Calculated properties

Q: What does HSE06 give for Sr on Hf's site next to Y on Hf's site in HfZrO4 in Pc (polar orthorhombic phase, Hf and Zr in alternate (001) planes, charge 0, spin 1/2, about C1 symmetry, nucleus: Y with 8 O at 2.11 to 2.53 Å, part of the defect, 4.35 Å from the atom with the most spin) (remark: a lower, rearranged state exists; the isotropic part lacks core polarization)?
A: The smallest-magnitude principal value of the ⁸⁹Y hyperfine tensor is -0.12 MHz, the intermediate-magnitude principal component of A(⁸⁹Y) is -0.14 MHz and the ⁸⁹Y HFC principal value (largest in magnitude) is -1.02 MHz.

Task: estimate the HSE06 result for Ca on Y's site in cubic Y2O3 in Ia-3 (charge 0, spin 1/2, on the Y site with 6 O at a mean 2.28 Å, about C1 symmetry, nucleus: Y with 6 O at 2.17 to 2.53 Å, 2.53 Å from the atom with the most spin) (remark: a lower, rearranged state exists; the isotropic part lacks core polarization).
Answer: smallest-magnitude principal value of the ⁸⁹Y hyperfine tensor 4.45 MHz, intermediate-magnitude principal component of A(⁸⁹Y) 10.3 MHz and ⁸⁹Y HFC principal value (largest in magnitude) 10.5 MHz

Task: estimate the HSE06 result for a F-for-O substitution adjacent to an Y-for-Hf substitution (F_O–Y_Hf) in HfO2 in Pca21 (charge -1, spin 1/2, on the O site with 3 Hf at a mean 2.10 Å, about C1 symmetry, nucleus: Y with 7 O at 2.14 to 2.91 Å and 1 F at 2.36 Å, part of the defect, 3.88 Å from the atom with the most spin) (remark: hardly checked against measurements for such a metal; this charge is never the stable one; the electron may be partly the host's own; the isotropic part lacks core polarization).
Answer: smallest-magnitude principal value of the ⁸⁹Y hyperfine tensor -0.14 MHz, intermediate-magnitude principal component of A(⁸⁹Y) -0.20 MHz and ⁸⁹Y HFC principal value (largest in magnitude) -0.47 MHz